crystal, symmetry, theory, result
monoclinic Ca2LaRuO6, Pc, Boltzmann equation in the hybrid HSE06, relative weight of the Wigner coherence term in κ_lat at 300 K (BTE with the HSE06 hybrid functional) 21.65 %; mean ratio of phonon linewidth to phonon frequency at 300 K from the Boltzmann equation with HSE06 force constants 3.26 %
rhombohedral ZnAlSbTe, R3m, Boltzmann equation in the hybrid HSE06, "relative weight of the Wigner coherence term in κ_lat at 300 K (BTE with the HSE06 hybrid functional) 0.27 %; ratio of largest to smallest principal lattice thermal conductivity at 300 K from the phonon Boltzmann equation at the HSE06 level 1.12; κ_L along the lowest-κ direction at 300 K (HSE06, BTE) 14.30 W m-1 K-1; mean ratio of phonon linewidth to phonon frequency at 300 K from the Boltzmann equation with HSE06 force constants 0.62 %; orientationally averaged κ_ph at T = 300 K from the BTE with HSE06 force constants 15.47 W m-1 K-1; orientation-averaged phonon thermal conductivity at 300 K for a crystallite size of 20 nm, calculated with the HSE06 hybrid functional 3.28 W m-1 K-1"
rhombohedral BaAl2Sb2O7, R32, Boltzmann equation in the hybrid HSE06, relative weight of the Wigner coherence term in κ_lat at 300 K (BTE with the HSE06 hybrid functional) 6.00 %; ratio of largest to smallest principal lattice thermal conductivity at 300 K from the phonon Boltzmann equation at the HSE06 level 1.59; smallest principal value of the lattice thermal conductivity tensor at 300 K (HSE06) 1.98 W m-1 K-1; mean ratio of phonon linewidth to phonon frequency at 300 K from the Boltzmann equation with HSE06 force constants 2.00 %; orientationally averaged κ_ph at T = 300 K from the BTE with HSE06 force constants 2.77 W m-1 K-1
monoclinic ScMo2O6, P21, Boltzmann equation in the hybrid HSE06, relative weight of the Wigner coherence term in κ_lat at 300 K (BTE with the HSE06 hybrid functional) 6.57 %; mode-averaged phonon linewidth normalized by frequency at 300 K with the HSE06 hybrid functional 1.9 %
karrooite (magnesium dititanate), -, Boltzmann equation in the hybrid HSE06, relative weight of the Wigner coherence term in κ_lat at 300 K (BTE with the HSE06 hybrid functional) 7.63 %; ratio of the largest to the smallest principal lattice thermal conductivity at 300 K calculated with the HSE06 hybrid functional 1.2; smallest principal value of the lattice thermal conductivity tensor at 300 K (HSE06) 9.15 W m-1 K-1; mode-averaged phonon linewidth normalized by frequency at 300 K with the HSE06 hybrid functional 2.9 %; orientationally averaged κ_ph at T = 300 K from the BTE with HSE06 force constants 9.93 W m-1 K-1
In2GaP3, I-4m2, Boltzmann equation in the hybrid HSE06, "relative weight of the Wigner coherence term in κ_lat at 300 K (BTE with the HSE06 hybrid functional) 0.13 %; ratio of largest to smallest principal lattice thermal conductivity at 300 K from the phonon Boltzmann equation at the HSE06 level 1.40; κ_L along the lowest-κ direction at 300 K (HSE06, BTE) 37.18 W m-1 K-1; mean ratio of phonon linewidth to phonon frequency at 300 K from the Boltzmann equation with HSE06 force constants 0.27 %; HSE06 lattice thermal conductivity κ_lat at 300 K, averaged over x, y and z 47.1 W m-1 K-1"
rhombohedral Li7NbO6, R3, Boltzmann equation in the hybrid HSE06, relative weight of the Wigner coherence term in κ_lat at 300 K (BTE with the HSE06 hybrid functional) 24.31 %; ratio of the largest to the smallest principal lattice thermal conductivity at 300 K calculated with the HSE06 hybrid functional 1.38; smallest principal value of the lattice thermal conductivity tensor at 300 K (HSE06) 3.05 W m-1 K-1; mode-averaged phonon linewidth normalized by frequency at 300 K with the HSE06 hybrid functional 5.3 %; orientationally averaged κ_ph at T = 300 K from the BTE with HSE06 force constants 3.44 W m-1 K-1
V2P3O10, P21/m, Boltzmann equation in the hybrid HSE06, relative weight of the Wigner coherence term in κ_lat at 300 K (BTE with the HSE06 hybrid functional) 5.33 %; mode-averaged phonon linewidth normalized by frequency at 300 K with the HSE06 hybrid functional 1.4 %